Computed values

* LaInWO6 (P312): HSE06 calculated Eg (direct) 4.265 eV